Simulation summary

crystal & space group & method & result \\
\hline
A15 Nb₃Pb & - & r²SCAN & permittivity at 633 nm (ε1) -0.05; permittivity at 633 nm (ε2) 27 \\
C15H10F2N2O5 & Pc & HSE & computed least direct gap 2.99 eV; computed band gap with spin-orbit coupling 2.99 eV \\